DFT results

Calculations on monoclinic Pd₃Ta₄Te₁₆ [C2/m] (r2SCAN-optimized geometry with lattice parameters b < c < a) with r²SCAN + Boltzmann transport with a constant relaxation time (remark: this method missed its lab check on Hall coefficients for a constant mean free path; without dispersion, so weakly bound layers or chains may lie too far apart; the mean Hall coefficient's sign depends on the scattering that is assumed; may not be converged; so anisotropic that a polycrystal's value can lie far from the mean) yield an ordinary weak-field Hall coefficient at 295 K (negative if electron-like) (averaged over directions) of -1.71 ×10⁻¹⁰ m³/C.
Calculations on Lu7Pd2Te2 [Imm2] (r2SCAN structure, axes a < c < b) with PBEsol + Boltzmann transport with a constant mean free path (remark: the same calculation in r2SCAN missed its lab check; so anisotropic that a polycrystal's value can lie far from the mean) yield an ordinary weak-field Hall coefficient at 295 K (negative if electron-like) (field along a) of 4.26 ×10⁻¹⁰ m³/C, an ordinary weak-field Hall coefficient at 295 K (negative if electron-like) (field along b) of -4.73 ×10⁻¹⁰ m³/C, an ordinary weak-field Hall coefficient at 295 K (negative if electron-like) (field along c) of -6.97 ×10⁻¹⁰ m³/C and an ordinary weak-field Hall coefficient at 295 K (negative if electron-like) (averaged over directions) of -2.48 ×10⁻¹⁰ m³/C.